r²SCAN+rVV10 predicts that InMe3 adsorbed on bare C54-TiSi2(001) (coverage 0.64 per nm², intact) (remark: the thin slab distorts; the surface is metastable, as it has a lower form; at best metastable, as a reacted form is lower in r2SCAN+rVV10) has a Bader charge on the adsorbate (net, positive for electron loss) of -0.35 e and a ΔΦ_ads of 0.10 eV.

r²SCAN+rVV10 predicts that wurtzite Al0.67Sc0.33N:Mg (18.8% of cation sites) with compensating N vacancies (6.25% of N sites) (stress-free, one quasi-random Al23Sc16Mg9N45 cell) has a N effective coordination number of 3.8 and a d_mean(N), bond length of 1.969 Å.

r²SCAN+rVV10 predicts that O/Ge(100), coverage 3.1 O nm⁻², adsorbed on the clean p(2×2) buckled-dimer reconstruction (1.28 nm² cell) (remark: a rebuilt layer, which a real surface needn't reach) has a mean Bader charge before the modification, lifted surface Ge bonded to 3 O of the added atoms of 0.03 e and an average Bader charge after modification on lifted surface Ge bonded to 3 added O of 1.33 e.

transition-state theory on ωB97M-V//r²SCAN+rVV10 predicts that the reaction ethanedithiol → C2H5S2* + H* (by S-H scission, opening one of the surface's Si-N bonds; ethanedithiol = 1,2-ethanedithiol) on amorphous Si3N4 with 4.3 NH2 and 4.3 NH per nm² (1.16 nm² cell, gas at 10 Pa) (remark: r2SCAN+rVV10 missed its lab check on sticking probabilities; a lower path may exist; its edge-sharing tetrahedra may be unusually reactive; one patch of a glass that a learned potential made; the slab has a lower form; with estimated vibrations) has a log10(k/s⁻¹) from the adsorbed state at 250 °C of 3.6.

binary-encounter-Bethe (BEB) theory on Hartree-Fock orbitals with an ωB97M-V threshold gives gaseous Si(NMe2) (name: (dimethylamido)silicon) (remark: not checked against measurements) a maximum total ionisation cross section by electron impact of 11.6 Å² and an electron energy at the peak of the ionisation cross section of 65 eV.

ωB97X-D3(BJ) gives the reactant complex of the gas-phase oxidative addition Ru(CH3)Cp(CO) + SiH2Cl2 → RuH(SiHCl2)(CH3)Cp(CO) (singlet) a Mayer bond order of the longer additional C-Si bond between the two reactants of 0.15 and a Hirshfeld partial charge summed over the first reactant's atoms of 0.36 e.

PW6B95-D3(BJ)//ωB97X-D3(BJ) gives the gas-phase reaction HfCl4 + Si(OH)(CH3)(OSiH3)2 → Hf(OSi(CH3)(OSiH3)2)Cl3 + HCl (second reactant: a molecular model of a silanol beside a methyl; surface modeled: a low-k organosilicate) (remark: not checked against measurements) a ΔH_rxn at 298 K of -22.6 kJ/mol.

r²SCAN predicts that C on Si's site next to F on O's site in α-quartz SiO2 [P3221] (charge +1, C1 symmetry, local vibrational mode: the 4th highest of 4, mainly a stretch of Si-F, in a phonon gap) (remark: its lab check passed, but had no case like this; may lie within the host's longitudinal optical band) has a ²⁸Si→³⁰Si isotope shift of the harmonic frequency for one Si atom 1.59 Å from the defect's F of -13.2 cm^-1.

ωB97M-V//ωB97X-D3(BJ) gives the gas-phase dissociative electron attachment e⁻ + Si(allyl)(OMe)3 → Si(OMe)3 + allyl⁻ (remark: not checked against measurements) a thermochemical threshold E_th(0 K) of 3.04 eV.

r²SCAN gives an O atom (bonded to 4 In; 3.19 Å from the defect) at an O vacancy holding two H (charge 0; as two H on metals; the missing O was bonded to 4 In; nearest metals In at 2.1 Å, In at 2.2 Å, In at 2.6 Å, In at 2.6 Å and In at 3.5 Å) in amorphous In-Ga mixed oxide with a molar In-to-Ga ratio of 2:1 (remark: such values missed their lab check; a learned potential made the glass) a ¹⁷O NMR quadrupolar coupling parameter C_Q of 2.60 MHz and a quadrupolar asymmetry parameter η_Q of 0.39.

r²SCAN gives the H-doped Σ7 (321)[-111] symmetric tilt grain boundary of bcc Mo (interstitial, 5.38 solute atoms per nm²) a minimum H-Mo distance of 1.94 Å, a Bader charge of the H solute of -0.48 e and a solute-induced expansion normal to the boundary (relative to the clean boundary) of 0.09 Å.

r²SCAN+rVV10 predicts that the reaction MoO2Cl2 → MoO2Cl2* (between the inhibitors) at a full inhibitor layer of pyridine (bound by pyridine → C5H4N* + ½ H2; 4.7 per nm²) on W(110) (clean surface) (1.48 nm² cell) (remark: not checked against measurements; the inhibitors move aside, over an unknown barrier; the top may be a constrained point on the way into the layer) has a transition-state energy referenced to the reactants at infinite separation of -0.76 eV.

HSE06 on r²SCAN geometries gives an In atom (with a share of the trapped electrons; neighbours O at 2.11, 2.18 and 2.29 Å; nearest metal Zn at 2.67 Å; 4.36 Å from the defect) at interstitial H (charge -1; as a hydroxyl; nearest metals Ga at 2.3 Å, In at 2.7 Å, In at 2.7 Å, Zn at 3.1 Å and In at 3.2 Å) in amorphous In-Ga-Zn oxide (In:Ga:Zn = 3:1:2) (remark: such values missed their lab check, which had only other elements; a learned potential made the glass; metals trap two of the electrons, and in HSE06 such forms are almost never as stable as charge +1; includes a lasting rearrangement of the glass) a ¹¹⁵In quadrupolar coupling constant C_Q of -390 MHz and a quadrupolar asymmetry parameter η_Q of 0.73.

RPBE + harmonic transition-state theory on rescaled rev-vdW-DF2 geometries and vibrations predicts that outward hopping of atomic H at the Cu(111) facet (the most weakly bound atom of an adsorbed layer of 9.9 H atoms/nm² (5 per cell), with the others left on the surface, from its most stable site up to 2.15 Å deep to that on the surface, no tunneling) (remark: not checked against measurements; the saddle leads to a state with another adatom moved) has a decadic logarithm of the 200 °C rate coefficient in s⁻¹ of 10.2, a decadic logarithm of the 300 °C rate coefficient in s⁻¹ of 10.7 and a decadic logarithm of the 400 °C rate coefficient in s⁻¹ of 11.0.

PBE0-D3(BJ)//ωB97X-D3(BJ) predicts that the pre-reactive complex for the oxidative addition reaction PtCl2(CO) + N2H4 → Pt(NH2)2Cl2(CO) in the gas phase (singlet) (remark: not checked against measurements) has a H(298 K) − ΣH(free reactants, 298 K) of -211.8 kJ/mol.

HSE06 predicts that a near-interface O vacancy with incorporated H in the Si4O5N2/Si(001) stack (0.3 Å into the amorphous Si4O5N2 from interface 1) (remark: one site in one model; this method missed its lab check) has an ε(+1/0) − E_VBM, Si of 0.73 eV.

GGA-PBEsol predicts that Sb_6 cluster on the clean distorted cubic TaN(100) surface (lowest heaped or upright form) (remark: a soft, vacancy-free slab, unlike the real crystal) has a minimum Sb-Sb interatomic distance in the cluster of 2.82 Å, a d_min to surface N of 2.68 Å, a cluster net charge from Bader analysis of -1.09 e, a net spin magnetization of the cluster by Hirshfeld partitioning of 0.0 μ_B and a metal–support adhesion energy of the whole cluster, with the free cluster held in its adsorbed shape (positive if bound) of 8.39 eV.

ωB97M-V//ωB97X-D3(BJ) gives the gas-phase dissociative electron attachment e⁻ + SiH3(hmds) → SiH2(hmds) + H⁻ (hmds: bis(trimethylsilyl)amido) (remark: not checked against measurements) a thermochemical threshold E_th(0 K) of 3.12 eV.

r²SCAN gives an O atom (bonded to 2 Ga and 1 Zn; 2.69 Å from the defect) at an O vacancy holding one H (charge -1; as H on metal; the missing O was bonded to 3 Ga; nearest metals Ga at 1.8 Å, Ga at 1.9 Å, Ga at 2.3 Å, Zn at 3.1 Å and Zn at 3.2 Å) in amorphous Ga-Zn mixed oxide with a molar Ga-to-Zn ratio of 1:1 (remark: not checked against measurements; a learned potential made the glass; metals trap two of the electrons, and in HSE06 such forms are almost never as stable as charge +1; without the cell's charged background, about 0.2 eV higher per unit of positive charge; with the core hole its sign may differ) an initial-state chemical shift of the O 1s binding energy from its mean in the defect-free film of 0.36 eV and a defect-induced initial-state shift in the O 1s binding energy of the same atom of -0.06 eV.

LAK on r²SCAN geometries gives an H atom (of a hydroxyl; nearest O at 0.970 and 2.11 Å; its O has Zn at 2.10 Å (which has 5 O), In at 2.23 Å (5 O), Ga at 2.30 Å (4 O)) at interstitial H (charge -1; as a hydroxyl; nearest metals Zn at 2.5 Å, Ga at 2.5 Å, In at 2.7 Å, Ga at 2.8 Å and Ga at 2.8 Å) in amorphous In-Ga-Zn oxide (In:Ga:Zn = 2:2:1) (remark: such values missed their lab check, which had only other elements; a learned potential made the glass; metals trap two of the electrons, and in HSE06 such forms are almost never as stable as charge +1) a ²H quadrupole coupling constant C_Q of 0.285 MHz and a quadrupolar asymmetry parameter η_Q of 0.06.

HSE06 on r²SCAN geometries predicts that an O atom (bonded to 1 In, 1 Ga and 2 Zn at 1.86 to 2.13 Å) in amorphous In-Ga-Zn oxide (In:Ga:Zn = 3:1:1) (defect-free, quenched sample 4) (remark: such values missed their lab check; a learned potential made the glass) has a ¹⁷O NMR quadrupolar coupling parameter C_Q of -1.79 MHz.

ωB97M-V/SMD//B3LYP-D4 predicts that the Ge(OSiH3)(SiH3)2-SiH3 + H2O2 reaction in water (Ge–Si bond oxidation, cluster model of SiGe under native oxide) (3 further explicit waters, etchant at 1 mol/L, multistep oxidation) (remark: this method missed its lab check; no saddle was found, so a constrained structure stands in for it) has a second-step (Ge–Si bond scission) transition-state electronic energy relative to the reactants at infinite separation of 21.2 kJ/mol.

r²SCAN gives a Zn atom (bonded to 5 O; 2.99 Å from the defect) at interstitial H (charge -1; as H on metal; nearest metals Zn at 1.6 Å, Zn at 1.9 Å, Zn at 2.1 Å, Zn at 2.3 Å and Zn at 3.0 Å) in In-Ga-Zn oxide (amorphous, 2:1:3 metal atomic ratio) (remark: not checked against measurements; a learned potential made the glass; usually not the lowest form at this charge; without the cell's charged background, about 0.2 eV higher per unit of positive charge; with the core hole its sign may differ) an initial-state chemical shift of the Zn 1s binding energy from its mean in the defect-free film of -0.29 eV and a defect-induced initial-state shift in the Zn 1s binding energy of the same atom of -0.04 eV.

ωB97M-V//ωB97X-D3(BJ) predicts that the electron-impact fragmentation of SiHCl3 gas into the cation SiHCl2⁺ and the atomic anion Cl⁻ (remark: not checked against measurements) has a thermochemical threshold E_th(0 K) of 8.89 eV.

ωB97M-V//r²SCAN+rVV10 gives acetylacetone (enol) adsorbed on a free monolayer of MoS2 (coverage 0.72 per nm², intact) (remark: not checked against measurements) an E_ads (negative for stable adsorption) of -0.66 eV.

ωB97X-D3(BJ) predicts that the reactant complex of the gas-phase ligand exchange ScBr3 + Al(CH3)3 → Sc(CH3)Br2 + Al(CH3)2Br (singlet) has a d(Al–Br) for the bond formed by the reaction of 5.41 Å and a MBO of the Al–Br bond that forms in the reaction of 0.00.

HSE06 gives a Zn interstitial in alpha-quartz germanium dioxide [P3121] (remark: a lower state may be missing; the host's gap may be too narrow; this method missed its lab check) an E(2+/0) - E_VBM of 4.17 eV and an E_CBM - E(2+/0) of 1.69 eV.

B2GP-PLYP-D3(BJ)//ωB97X-D3(BJ) gives electron attachment to an isolated Si(SH)3 molecule with dissociation into neutral Si(SH)2 and the SH⁻ anion (remark: not checked against measurements) a thermochemical threshold E_th(0 K) of -0.23 eV.

r²SCAN predicts that the [001] symmetric tilt grain boundary Σ17(530) of fcc rhodium (remark: this method missed its lab check) has a grain boundary formation energy of 1.605 J/m^2 and an areal excess volume of 0.34 Å.

B2GP-PLYP-D3(BJ)//ωB97X-D3(BJ) predicts that the gas-phase dissociative electron attachment e⁻ + Si(OMe)3(StBu) → Si(OMe)2(StBu)⁻ + OCH3 (remark: not checked against measurements) has a thermochemical threshold E_th(0 K) of 3.51 eV.

HISS gives an O vacancy in amorphous In-Ga-Zn oxide (In:Ga:Zn = 1:3:6) (remark: a learned potential made the glass; not checked against measurements) a sample-to-sample standard deviation of the long-range migration barrier out of the deepest site, charge state +2 of 0.43 eV.

transition-state theory on rev-vdW-DF2//r²SCAN+rVV10 predicts that the reaction TiCl4 → TiCl3* + Cl* (dissociative adsorption) on O-precovered Ru(0001) (0.25 ML, hcp hollows, 2×2 overlayer) (1.01 nm² cell) (remark: r2SCAN+rVV10 missed its lab check on barriers; the saddle may be that of another motion) has a log10 of the rate constant in s⁻¹ from the adsorbed state at 100 °C of 8.6, a log10 of the rate constant in s⁻¹ from the adsorbed state at 200 °C of 9.4, a log10 of the rate constant in s⁻¹ from the adsorbed state at 300 °C of 10.0 and a log10 of the rate constant in s⁻¹ from the adsorbed state at 400 °C of 10.3.